Computed values

At the r2SCAN level, interstitial Mg in diamond cubic Si in Fd-3m (net spin 0 μB at charge +2 and 1 μB at charge +1) (remark: depends on the cell's size) shows a mass-weighted structural difference ΔQ = (Σ m_i ΔR_i²)^½ between charge states +2 and +1 of 0.19 amu^½ Å and a largest atom displacement on changing charge state, +2/+1 of 0.01 Å.
At the HSE06 level, Y_Hf in polar orthorhombic hafnium dioxide in No. 29 (total spin moment of 2 μB in the +1 charge state and 1 μB in the 0 charge state) (remark: the same atoms are lower as another defect) shows a mass-weighted structural difference ΔQ = (Σ m_i ΔR_i²)^½ between charge states +1 and 0 of 3.12 amu^½ Å and a largest atom displacement on changing charge state, +1/0 of 0.20 Å.
According to r2SCAN, Re_Si in beta-silicon nitride (N↑ − N↓ equivalent to 1 μB at q = -4 and 2 μB at q = -5, higher-lying local minimum at q = -5) (remark: one charge is never the lowest (negative U); an unsure charge correction; one charge would lose its carrier to a band) has a mass-weighted structural difference ΔQ = (Σ m_i ΔR_i²)^½ between charge states -4 and -5 of 4.09 amu^½ Å and a largest atom displacement on changing charge state, -4/-5 of 0.53 Å.
According to r2SCAN, Re_Si in alpha-quartz silicon dioxide (N↑ − N↓ equivalent to 1 μB at q = 0 and 2 μB at q = -1, higher-lying local minimum at q = -1) has a mass-weighted structural difference ΔQ = (Σ m_i ΔR_i²)^½ between charge states 0 and -1 of 2.96 amu^½ Å and a largest atom displacement on changing charge state, 0/-1 of 0.32 Å.
According to HISS, Cd on Ga's site next to a vacancy of N in wurtzite GaN in P63mc (net spin 0 μB at charge +2 and 1 μB at charge +1) (remark: one charge is never the lowest (negative U)) has a mass-weighted structural difference ΔQ = (Σ m_i ΔR_i²)^½ between charge states +2 and +1 of 4.55 amu^½ Å and a largest atom displacement on changing charge state, +2/+1 of 0.30 Å.
According to r2SCAN, Tc substituting for Ga in InGaZnO₄ in P2/m (cation-ordered structure, total magnetic moment 2 μB for q = +2 and 3 μB for q = +1) has a mass-weighted structural difference ΔQ = (Σ m_i ΔR_i²)^½ between charge states +2 and +1 of 2.96 amu^½ Å and a largest atom displacement on changing charge state, +2/+1 of 0.18 Å.
At the HSE06 level, S_O in bixbyite indium sesquioxide (total spin moment of 0 μB in the +6 charge state and 1 μB in the +5 charge state) (remark: it has rearranged away from the named sites; the same atoms are lower as another defect; one charge is never the lowest (negative U); an unsure charge correction) shows a mass-weighted structural difference ΔQ = (Σ m_i ΔR_i²)^½ between charge states +6 and +5 of 7.24 amu^½ Å and a largest atom displacement on changing charge state, +6/+5 of 1.01 Å.
According to r2SCAN, the (Vac_C + Ti_Si) complex in 4H-silicon carbide in No. 186 (at the h site of C and the k site of Si, spin moment 0 μB in charge state +2 and 1 μB in charge state +1) has a mass-weighted structural difference ΔQ = (Σ m_i ΔR_i²)^½ between charge states +2 and +1 of 1.32 amu^½ Å and a largest atom displacement on changing charge state, +2/+1 of 0.13 Å.
At the r2SCAN level, Br_O in α-aluminium oxide (total spin moment of 0 μB in the +1 charge state and 1 μB in the 0 charge state) (remark: one charge is never the lowest (negative U); one charge would lose its carrier to a band) shows a mass-weighted structural difference ΔQ = (Σ m_i ΔR_i²)^½ between charge states +1 and 0 of 6.02 amu^½ Å and a largest atom displacement on changing charge state, +1/0 of 0.93 Å.
At the HSE06 level, interstitial-type H defect near the boundary of non-crystalline SiO2 on non-crystalline InGaZnO4 (amorphous InGaZnO4 layer, 1.0 Å away from interface 1, bonded to 1 oxygen when the charge is +1 and to 2 gallium when it is -1) (remark: one site in one model; one charge is only metastable; this method missed its lab check; includes rebonding) shows a mass-weighted atomic displacement on charge capture or emission, ΔQ (+1/-1) of 20.0 amu^½ Å.